Computed values

formula, functional, remark, result
Mn diffusion along the Σ7(321)[1̄11] STGB in fcc Cu, DFT (r2SCAN), this method missed its lab check, "substitutional Mn energy relative to the most stable Mn site there 0.00 eV; energy difference between the substitutional Mn–vacancy pair on Cu sites and the most stable state of Mn there 0.24 eV; relative energy of the Mn interstitial or interstitialcy, referenced to the most stable Mn state there 0.46 eV"
Mn diffusion in bulk fcc Ir, RPBE, the same calculation in r2SCAN missed its lab check, substitutional Mn energy relative to the most stable Mn site there 0.00 eV; energy difference between the substitutional Mn–vacancy pair on Ir sites and the most stable state of Mn there 1.56 eV